First-principles data

Within PET-OMAD-S (machine-learned potential), Zr2Ti4TaMoGe4 (I4mm) is found to have an E_form of -0.60 eV/atom. RhCo3Ag (R3m) was studied in BEEF-vdW, where its E_form equals 0.22 eV/atom. Sr4InSi3 (No. 25) was studied in N12, where its E_form equals -0.30 eV/atom. Within DFT (PBEsol), Ga5Te6 (C2/m) is found to have an E_form of -0.21 eV/atom. Within TM, TiB4 (No. 71) (remark: doubtful: it includes the strain energy of another functional's geometry) is found to have an E_form of -0.24 eV/atom. Within rev-vdW-DF2, SnPt3Se8 (No. 12) (remark: doubtful: it relaxed to a cell whose proportions differ from the given one's by over 8%) is found to have an E_form of -0.38 eV/atom. Within rVV10, Ca2LaAg2In7 (No. 166) (remark: doubtful: it includes the strain energy of another functional's geometry) is found to have an E_form of -0.27 eV/atom. Mg3Zn3Se2Te4 (P3m1) was studied in MACE-MPA-0 (machine-learned potential), where its E_form equals -0.80 eV/atom.